{"compound": "the reaction Ru(acac)2(CO)2* + H* → Ru(acac)(CO)2* + Hacac* on Ru(0001) precovered with 7.5 H per nm²", "system": "1.59 nm² cell, Hacac: acetylacetone (enol), acac: acetylacetonate", "method": "harmonic transition-state theory on RPBE//rev-vdW-DF2", "remark": "only an estimate, as no saddle converged; may be too fast, as any rise to the separated fragments isn't counted", "log10 of the forward rate constant in s⁻¹ (200 °C, per site at unit coverages)": -1.6, "log10 of the forward rate constant in s⁻¹ (300 °C, per site at unit coverages)": 1.4, "log10 of the forward rate constant in s⁻¹ (400 °C, per site at unit coverages)": 3.6}
{"compound": "reaction Rh(cod)(Cp)* + O* → Rh(Cp)* + cyclo[CH(O)CH2CH2CHCHCH2CH2CH]* on Rh(100)", "system": "cod: 1,5-cyclooctadiene", "method": "harmonic transition-state theory on optB88-vdW//rev-vdW-DF2", "remark": "the same calculation in rev-vdW-DF2 missed its lab check on barriers; the path may rise further; the barrier may be too low, as DFT didn't follow the whole path; only an estimate, as no saddle converged", "log10 of the forward rate constant in s⁻¹ (200 °C, per site at unit coverages)": -7.4, "log10 of the forward rate constant in s⁻¹ (300 °C, per site at unit coverages)": -3.7, "log10 of the forward rate constant in s⁻¹ (400 °C, per site at unit coverages)": -1.1, "log10 of the backward rate constant in s⁻¹ (300 °C, per site at unit coverages)": -14.3}
{"compound": "WO(C₂H₅)F₃* dissociation to WO(C₂H₄)F₃* + H* at the (110) surface of tungsten", "method": "harmonic transition-state theory on optB88-vdW//rev-vdW-DF2", "remark": "the same calculation in rev-vdW-DF2 missed its lab check on barriers", "log10 of the forward rate constant in s⁻¹ (200 °C)": 5.7, "log10 of the forward rate constant in s⁻¹ (300 °C)": 6.9, "log10 of the forward rate constant in s⁻¹ (400 °C)": 7.8, "log10 of the backward rate constant in s⁻¹ (300 °C, per site at unit coverages)": 0.1}
{"compound": "surface reaction SiH₂Cl₂* → SiHCl₂* + H* over MnP-structured RhSi(011), Si-terminated, axes b < a < c, with a preadsorbed F density of 10.1 per nm²", "system": "1.58 nm² cell", "method": "harmonic transition-state theory on rev-vdW-DF2", "remark": "this method missed its lab check on clean surfaces' barriers; the surface itself rearranges; the layer rearranges into a lower form than its reference; the layer has a lower arrangement that the search missed; counts from the reactant's rearranged layer; may include a further rebuilding of the surface", "log10 of the forward rate constant in s⁻¹ (200 °C)": 10.6, "log10 of the forward rate constant in s⁻¹ (300 °C)": 10.8, "log10 of the forward rate constant in s⁻¹ (400 °C)": 10.9}
{"compound": "MoOF₄* + B* → MoOF₃* + BF* on Mo(110) (23.2 B/nm² precoverage)", "system": "1.12 nm² cell", "method": "harmonic transition-state theory on RPBE//rev-vdW-DF2", "remark": "the barrier may be too high, as the path starts above the reactants' lowest state; the barrier may be too low, as DFT didn't follow the whole path; DFT didn't follow the whole path; may be too fast, as any rise to the separated fragments isn't counted", "log10 of the forward rate constant in s⁻¹ (200 °C, per site at unit coverages)": 5.9, "log10 of the forward rate constant in s⁻¹ (300 °C, per site at unit coverages)": 7.1, "log10 of the forward rate constant in s⁻¹ (400 °C, per site at unit coverages)": 8.0}
{"compound": "step Ir(acac)3* → Ir(CH₃C(O)CC(CH₃)O)(acac)2* + H* on the (211) face of iridium precovered by 2.2 B atoms per nm²", "system": "1.82 nm² cell, acac: acetylacetonate", "method": "harmonic transition-state theory on r²SCAN+rVV10//rev-vdW-DF2", "remark": "the same calculation in rev-vdW-DF2 missed its lab check on clean surfaces' barriers; may be too fast, as any rise to the separated fragments isn't counted", "log10 of the forward rate constant in s⁻¹ (200 °C)": 3.1, "log10 of the forward rate constant in s⁻¹ (300 °C)": 4.9, "log10 of the forward rate constant in s⁻¹ (400 °C)": 6.1, "log10 of the reaction probability per collision from the gas (300 °C)": 0.0}
{"compound": "Al–EtCp bond-breaking step Al(N(CH₃)₂)2(EtCp)* → Al(N(CH₃)₂)2* + EtCp* on Al/Ru-terminated RuAl(110)", "method": "harmonic transition-state theory on optB88-vdW//rev-vdW-DF2", "remark": "the same calculation in rev-vdW-DF2 missed its lab check on barriers; an adsorbate's ring lies on the surface, and has nearly left its metal", "log10 of the forward rate constant in s⁻¹ (200 °C)": 5.6, "log10 of the forward rate constant in s⁻¹ (300 °C)": 7.1, "log10 of the forward rate constant in s⁻¹ (400 °C)": 8.1}
{"compound": "Si₃H₈* → SiH₃SiH₂SiH₂* + H* on Cl-precovered Co/Si-terminated CoSi(100) (8.5 Cl/nm²)", "system": "1.17 nm² cell", "method": "harmonic transition-state theory on RPBE//rev-vdW-DF2", "remark": "the surface itself rearranges; it may split as it lands; the layer rearranges into a higher form than its reference, and a lower one may exist; the reactant is unbound in this method, so this means little", "log10 of the forward rate constant in s⁻¹ (200 °C)": -7.9, "log10 of the forward rate constant in s⁻¹ (300 °C)": -4.6, "log10 of the forward rate constant in s⁻¹ (400 °C)": -2.2}
{"compound": "the reaction SiCl4* → SiCl3* + Cl* on Si-terminated C54-TiSi2(111) precovered with 1.7 C6H6 per nm²", "system": "1.82 nm² cell", "method": "harmonic transition-state theory on rev-vdW-DF2", "remark": "this method missed its lab check on clean surfaces' barriers; may be too fast, as any rise to the separated fragments isn't counted", "log10 of the forward rate constant in s⁻¹ (200 °C)": 6.9, "log10 of the forward rate constant in s⁻¹ (300 °C)": 7.9, "log10 of the forward rate constant in s⁻¹ (400 °C)": 8.6, "log10 of the reaction probability per collision from the gas (300 °C, if the layer doesn't block it)": -3.7}
{"compound": "IrCl(CO)₃* → IrCl(CO)₂* + CO* on Al/Ir-terminated IrAl(110) with 15.6 Ir/nm² preadsorbed", "system": "1.02 nm² cell", "method": "harmonic transition-state theory on rev-vdW-DF2", "remark": "this method missed its lab check on clean surfaces' barriers; it may split as it lands; the barrier may be far too high, as the path may not begin at the reactant's lowest pose; may be too fast, as any rise to the separated fragments isn't counted", "log10 of the forward rate constant in s⁻¹ (200 °C)": 6.4, "log10 of the forward rate constant in s⁻¹ (300 °C)": 7.6, "log10 of the forward rate constant in s⁻¹ (400 °C)": 8.4}
{"compound": "reaction Al(N(CH3)2)2(acac)* → Al(N(CH3)2)2* + acac* on Al/Cu-terminated θ-CuAl2(101)", "system": "acac: acetylacetonate", "method": "harmonic transition-state theory on rev-vdW-DF2", "remark": "this method missed its lab check on barriers; the surface itself rearranges", "log10 of the forward rate constant in s⁻¹ (200 °C)": 5.4, "log10 of the forward rate constant in s⁻¹ (300 °C)": 6.8, "log10 of the forward rate constant in s⁻¹ (400 °C)": 7.8, "log10 of the backward rate constant in s⁻¹ (300 °C, per site at unit coverages)": 10.2, "log10 of the reaction probability per collision from the gas (300 °C)": 0.0}
{"compound": "reaction NiCpN* → NiN* + (Cp)* on Al-terminated Ni2Al3(10-11)", "method": "harmonic transition-state theory on rev-vdW-DF2", "remark": "this method missed its lab check on barriers; the surface itself rearranges; only an estimate, as no saddle converged; further bonds break past the saddle", "log10 of the forward rate constant in s⁻¹ (200 °C)": 3.2, "log10 of the forward rate constant in s⁻¹ (300 °C)": 4.9, "log10 of the forward rate constant in s⁻¹ (400 °C)": 6.1, "log10 of the backward rate constant in s⁻¹ (300 °C, per site at unit coverages)": 11.1}
{"compound": "reaction HfH(NH2)CpCl* → HfH(NH2)Cl* + (Cp)* on Hf/N-terminated HfN(100)", "method": "harmonic transition-state theory on rev-vdW-DF2", "remark": "this method missed its lab check on barriers", "log10 of the forward rate constant in s⁻¹ (200 °C)": -6.5, "log10 of the forward rate constant in s⁻¹ (300 °C)": -3.0, "log10 of the forward rate constant in s⁻¹ (400 °C)": -0.6, "log10 of the backward rate constant in s⁻¹ (300 °C, per site at unit coverages)": 2.4}
{"compound": "SiH₄* → SiH₃* + H* on the Si-terminated tetragonal MoSi₂(112) surface with 9.7 CO/nm² preadsorbed", "system": "1.24 nm² cell", "method": "harmonic transition-state theory on rev-vdW-DF2", "remark": "this method missed its lab check on clean surfaces' barriers; the surface itself rearranges; an adsorbed state may be short-lived; the layer has a lower arrangement that the search missed; may include a further rebuilding of the surface", "log10 of the forward rate constant in s⁻¹ (200 °C)": -20.4, "log10 of the forward rate constant in s⁻¹ (300 °C)": -14.8, "log10 of the forward rate constant in s⁻¹ (400 °C)": -10.9}
{"compound": "the reaction WOCl4* + H* → WOCl3* + HCl* on Si-terminated tetragonal WSi2(112) precovered with 7.2 H per nm²", "system": "1.24 nm² cell", "method": "harmonic transition-state theory on optB88-vdW//rev-vdW-DF2", "remark": "the same calculation in rev-vdW-DF2 missed its lab check on clean surfaces' barriers; the layer rearranges into a higher form than its reference, and a lower one may exist; the barrier may be too high, as the path starts above the reactants' lowest state; the barrier may be too low, as DFT didn't follow the whole path; DFT didn't follow the whole path; may be too fast, as any rise to the separated fragments isn't counted; further bonds break past the saddle", "log10 of the forward rate constant in s⁻¹ (200 °C, per site at unit coverages)": -8.5, "log10 of the forward rate constant in s⁻¹ (300 °C, per site at unit coverages)": -4.7, "log10 of the forward rate constant in s⁻¹ (400 °C, per site at unit coverages)": -2.0}
{"compound": "CH₃CCHC(CH₂)O_ads → CH₂CCHC(CH₂)O_ads + H_ads on aluminum-terminated NiAl(100)", "method": "harmonic transition-state theory on rev-vdW-DF2", "remark": "this method missed its lab check on barriers", "log10 of the forward rate constant in s⁻¹ (200 °C)": 7.3, "log10 of the forward rate constant in s⁻¹ (300 °C)": 8.3, "log10 of the forward rate constant in s⁻¹ (400 °C)": 9.0, "log10 of the backward rate constant in s⁻¹ (300 °C, per site at unit coverages)": 3.8}